NbN [P-6m2], added In atom, having taken the site of one Nb, which it pushed off; DFT (r2SCAN); partial charge on indium from Bader analysis: 0.67 e; μ(In): 0 μ_B; relaxation volume ΔV_rel: 30.8 Å^3; minimum In-N distance: 2.12 angstrom; minimum In-Nb distance: 2.31 angstrom